DFT results

1. Ti6Ir5Pd in C2/m: r2SCAN stiffness matrix element C46 16.0 GPa
2. NbCoRhPt in Pmmm: r2SCAN stiffness matrix element C11 349 GPa, stiffness matrix element C12 174 GPa, stiffness matrix element C13 188 GPa, stiffness matrix element C22 417 GPa, stiffness matrix element C23 176 GPa, stiffness matrix element C33 367 GPa